Calculated properties

crystal, symmetry, system, experiment, theory, remark, result
tetragonal LuTeCl, No. 129, on the lattice of CeTeCl, -, HSE06, -, computed lowest direct band-gap energy E_dir 1.632 eV
MgB2Se3S, Cm, -, -, B3LYP+SOC, doubtful: it includes the strain energy of another functional's geometry, ΔE_mix vs. I4/m MgB2S4 and I4/m MgB2Se4 3.963 meV/atom
tetragonal TiSi3O8, No. 81, -, -, PBEsol, -, atomic volume 17.3 Å3/atom
tetragonal TaPd, No. 129, -1.5% biaxial strain in the (001) plane, -, EAM (force field), doubtful: it relaxed to a cell whose proportions differ from the given one's by over 8%; without LO-TO splitting, maximum zone-center phonon frequency (no LO-TO splitting) 170 cm-1
tetragonal AgIrCu, No. 129, -, -, HISS+SOC, -, "near-Fermi-level density of states (DOS, window half-width ≈ 0.2 eV) 0.270 states/eV per atom"
cubic AuCaBi, -, -, -, HSE06, -, "near-Fermi-level density of states (DOS, window half-width ≈ 0.4 eV) 0.080 states/eV per atom"
tetragonal KNa2AsO4, No. 121, -, -, LAK, -, atomic volume 14.8 Å3/atom
CuNbAl2, P4/mmm, on the lattice of TiNbAl2, -, r2SCAN, -, "near-Fermi-level density of states (DOS, window half-width ≈ 0.2 eV) 0.283 states/eV per atom; average vF 5.811 10⁵ m/s"
rhombohedral Sn7Si, No. 160, -, -, r2SCAN, -, "near-Fermi-level density of states (DOS, window half-width ≈ 0.2 eV) 0.045 states/eV per atom"
monoclinic ZrSeTe, No. 12, -, -, rVV10, without LO-TO splitting, maximum zone-center phonon frequency (no LO-TO splitting) 222 cm-1
tetragonal Cd2AgGaTe4, No. 121, -, -, PBEsol, -, bulk elastic modulus 45 GPa
rhombohedral YZnSbS, No. 166, -, -, HSE06+D3(BJ), -, bulk elastic modulus 70 GPa
tetragonal Nb2MoAu2, No. 139, -, -, MACE-MPA-0 (machine-learned potential), -, atomic volume 17.4 Å3/atom
monoclinic TiSeTe, No. 12, on the lattice of HfSeTe, -, r2SCAN+rVV10, -, computed bandgap 0.00 eV
trigonal In4NSb3, No. 156, -, -, HSEsol, -, atomic volume 28.9 Å3/atom
8H-ZnS, P63mc, -0.8% biaxial strain in the (11-20) plane, "unstrained ZnS (8H, P63mc): band gap 3.83 eV", HSE06, -, computed bandgap 3.44 eV